CuAu-ordered GaAlAs2 [P-4m2], I on As's site, an ordered alloy | r²SCAN | I–Al nearest-neighbour bond length for charge 0 2.73 Å | displacement of I from the lattice site in charge state 0 0.09 Å